* TaNb₂WC₄ (space group R3m): rev-vdW-DF2 density of states within about 0.2 eV of the Fermi energy 0.349 states/eV per atom
* Ag₃TaSSe₃ (space group R3m), neutral V_{Ag}, 32-atom cell: DFT-r2SCAN mean outward displacement of first-shell atoms from the defect site -0.135 Å, max. displacement of host atoms 0.145 Å
* Ta₄W₄Mo₃(110) slab (space group C2/m), 8.9 Å film: DFT-PBEsol vacuum work function 4.64 eV
* BaCaZnBi₂(100) slab (space group Cmc2₁), 7.1 Å film: DFT (LDA) electron affinity 3.09 eV
* Ca2MgZn3 (space group P63/mmc), neutral Ca vacancy, 36-atom cell: DFT-HSE06 density of states within about 0.4 eV of the Fermi energy 0.444 states/eV per atom
* TiCr (space group P6₃/mmc): HISS density of states within about 0.4 eV of the Fermi energy 0.927 states/eV per atom
* Ti6C2N (space group P42/mnm), (100) surface, 5.0 Å film: HISS density of states within about 0.2 eV of the Fermi energy 0.465 states/eV per atom
* Th₂Pd₂In(100) slab (space group P4/mbm), 3.9 Å film: HSE03 (remark: doubtful: it includes the strain energy of another functional's geometry) surface energy σ 1.50 J m-2
* 2H-NbSe2 (space group P63/mmc), neutral Se vacancy, 24-atom cell: r²SCAN+D3(BJ) density of states within about 0.4 eV of the Fermi energy 0.507 states/eV per atom
* Ca2PtO4 (space group Cmmm), neutral O vacancy (4-fold site), 28-atom cell: GW (G₀W₀@r²SCAN) computed electronic gap between occupied and empty levels 2.129 eV
* ScTaRuFe (space group F-43m), (110) surface, 8.7 Å film: DFT-r2SCAN surface energy σ 2.50 J m-2
* Ga5P2Sb3 (space group Imm2), (100) surface, 8.3 Å film: DFT-PBEsol surface energy σ 0.61 J m-2